First-principles data

G0W0 with the Bethe-Salpeter equation (from r2SCAN) gives LiYH4 (Pban) a lowest direct excitonic transition energy from G₀W₀ and the Bethe–Salpeter equation of 4.11 eV and a calculated exciton binding energy included in the optical gap of 0.57 eV.

G0W0 with the Bethe-Salpeter equation (from r2SCAN) predicts that Sr<sub>2</sub>Si<sub>3</sub>O<sub>8</sub> (No. 4) has a lowest direct excitonic transition energy from G₀W₀ and the Bethe–Salpeter equation of 7.01 eV and a calculated exciton binding energy included in the optical gap of 0.80 eV.

G0W0 with the Wannier-Mott model (from r2SCAN) gives 2H-carborundum (No. 186) (remark: with the binding by the Wannier-Mott model) a lowest direct excitonic transition energy from G₀W₀ and the Bethe–Salpeter equation of 5.35 eV.

G0W0 with the Bethe-Salpeter equation (from r2SCAN) gives AgVWO6 (P-1) a lowest direct excitonic transition energy from G₀W₀ and the Bethe–Salpeter equation of 2.18 eV.